First-principles data

α-cristobalite SiO₂(101) at a hydroxyl coverage of 4.9 nm⁻² (one OH per silanol Si), reaction O-SiH2(NEt2)* + H2O2 → O-SiH2(OOH)* + HNEt2 (co-reactant's ligand exchange; following O-H* + SiH2(NEt2)2 → O-SiH2(NEt2)* + HNEt2; the grafted Si is bonded to one O of the surface), slab area 1.63 nm² per cell; r2SCAN+rVV10 (remark: this method missed its lab check on barriers; other bonds change too); activation barrier (from the adsorbed state) 0.31 eV; transition-state energy (relative to the separated reactants) -0.33 eV; reverse barrier (from the adsorbed products) 0.80 eV; overall barrier (largest rise from any state to a later one, desorption included) 0.82 eV
H-terminated Si(100)-(2×1) with one H per dimer atom, reaction Si-H* + B(OiPr)3 → Si-B(OiPr)2* + iPrOH (ligand exchange on a hydrogen-ended surface), slab area 1.18 nm² per cell; r2SCAN+rVV10 (remark: its k-points omit Γ, so the gap may be too wide); lowest unoccupied level of the slab (after the step, with any gaseous product gone, relative to vacuum) -3.00 eV
ferroelectric orthorhombic hafnium dioxide, aluminum substituting for hafnium, net magnetization 1 μB (q = 0), 0 μB (q = -1); HISS (remark: the same atoms are lower as another defect; such values missed their lab check); emission width at 0 K (electron capture at charge 0) 0.57 eV
clean RuO₂(110), ordered monolayer of the alcohol C12H26O (R-OH → RO* + H*, R = dodecyl, H* on a surface anion), molecular coverage 2.55 nm⁻², 1 per periodic cell; rev-vdW-DF2 (remark: r2SCAN+rVV10's magnetism here may be an artefact; without spin, though the layer may be magnetic); number of gauche bonds in the tails 0 per cell; mean number of bonds to the surface 1 per molecule; bond length from the molecule's O to the surface's Ru 1.97 Å